Calculated properties

r²SCAN gives the (100) surface of SrPd2ZnAl (I-4m2) (6.3 Å film) a DOS within ~0.2 eV of EF of 0.498 states/eV per atom.
r²SCAN gives a (100) film of SrMnRhGe2 (about 8 Å thick, with Fe for the outermost Mn) a DOS within ~0.2 eV of EF of 0.390 states/eV per atom, a spin polarisation of the electronic states near the Fermi level of 7.28 % and a maximum spin magnetic moment on a single atom of 3.638 μ_B.
PBEsol predicts that Ag4 Au4 Pd1 (110) (I4/mmm) (12.2 Å thick film) has a DOS within ~0.2 eV of EF of 0.262 states/eV per atom.
HSE06 gives Cu6 Ge1 Zn5 (001) (P2/m) (12.7 Å thick film) a DOS within ~0.2 eV of EF of 0.223 states/eV per atom.
HSE06 gives CsCl-type TmAu (Pm-3m) a DOS within ~0.2 eV of EF of 2.162 states/eV per atom, a spin polarisation of the electronic states near the Fermi level of -78.89 % and a maximum spin magnetic moment on a single atom of 1.604 μ_B.
r²SCAN gives a film with its surfaces parallel to the (100) planes of Cu1 Ge2 Sr1 Zn1 (about 9 Å thick, orientation given in the ordered crystal's axes, with cadmium in place of the outermost zinc) a DOS within ~0.2 eV of EF of 0.466 states/eV per atom.
HSE06 predicts that the (010) surface of NiAuZn3 (P21/m) (5.5 Å film) (remark: doubtful) has a DOS within ~0.2 eV of EF of 0.266 states/eV per atom.
r²SCAN predicts that Ge2 Mg1 Sr1 Zn1 (100) (I-4m2) (8.8 Å thick film) has a DOS within ~0.2 eV of EF of 0.317 states/eV per atom.
HSE06 gives the (100) surface of NbRhNi (Amm2) (9.6 Å film) a DOS within ~0.2 eV of EF of 0.473 states/eV per atom.
SOGGA predicts that Co2 Ge2 Tm1 (I4/mmm) has a DOS within ~0.2 eV of EF of 1.976 states/eV per atom, a spin polarisation of the electronic states near the Fermi level of -73.66 % and a maximum spin magnetic moment on a single atom of 1.386 μ_B.
r2SCAN+rVV10 gives the (10-10) surface of TiCu3Al2 (P63/mmc) (10.6 Å film) a DOS within ~0.2 eV of EF of 0.570 states/eV per atom.
HSE06 gives Co2 Cu1 Ni1 (P3m1) a DOS within ~0.2 eV of EF of 0.394 states/eV per atom, a spin polarisation of the electronic states near the Fermi level of -49.61 % and a maximum spin magnetic moment on a single atom of 2.024 μ_B.
HSE06 predicts that C1 Y3 (11-20) (R-3m) (3.5 Å thick film) has a DOS within ~0.2 eV of EF of 0.560 states/eV per atom.
PBEsol predicts that Fe3 Ni2 Pt1 (100) (Pmma) (3.6 Å thick film) has a DOS within ~0.2 eV of EF of 1.014 states/eV per atom, a spin polarisation of the electronic states near the Fermi level of -51.35 % and a maximum spin magnetic moment on a single atom of 2.964 μ_B.
LDA predicts that a film with its surfaces parallel to the (10-10) planes of In5 Ni1 Y3 (about 13 Å thick, orientation given in the ordered crystal's axes, with thallium in place of the outermost indium) has a DOS within ~0.2 eV of EF of 0.555 states/eV per atom.
rVV10 predicts that Cr1 Nb1 (110) (Pm-3m) (10.8 Å thick film) has a DOS within ~0.2 eV of EF of 1.197 states/eV per atom.
LDA gives a freestanding sheet of 1T-TiS₂ (P-3m1) (3L) a DOS within ~0.2 eV of EF of 0.160 states/eV per atom.
LDA predicts that a film with its surfaces parallel to the (0001) planes of Co3 Fe2 (approx. thickness: 10 Å, orientation: {111} (parent cubic basis)) (remark: not the ground state) has a DOS within ~0.2 eV of EF of 1.651 states/eV per atom, a spin polarisation of the electronic states near the Fermi level of -13.17 % and a maximum spin magnetic moment on a single atom of 2.031 μ_B.
vdW-DF3-opt2 predicts that Hf1 Ir2 Zn1 (110) (Fm-3m) (4.4 Å thick film) (remark: doubtful) has a DOS within ~0.2 eV of EF of 0.546 states/eV per atom.
r²SCAN predicts that the (110) surface of Pt5Ni4 (I4/mmm) (5.7 Å film) has a DOS within ~0.2 eV of EF of 1.175 states/eV per atom, a spin polarisation of the electronic states near the Fermi level of -57.24 % and a maximum spin magnetic moment on a single atom of 1.050 μ_B.
r²SCAN predicts that Nb1 Ni1 Si2 (100) (P4/nmm) (3.5 Å thick film) (remark: doubtful) has a DOS within ~0.2 eV of EF of 0.552 states/eV per atom.
HSEsol gives hexagonal MgB₂ (10-11) (6.3 Å thick film) a DOS within ~0.2 eV of EF of 0.285 states/eV per atom.
HSE12 predicts that a film with its surfaces parallel to the (0001) planes of Ni2 Sn3 (approx. thickness 11 Å, Pd instead of the outermost Ni) has a DOS within ~0.2 eV of EF of 0.389 states/eV per atom.
HSE06 gives Rh5Pt2 (I4/mmm) a DOS within ~0.2 eV of EF of 0.947 states/eV per atom.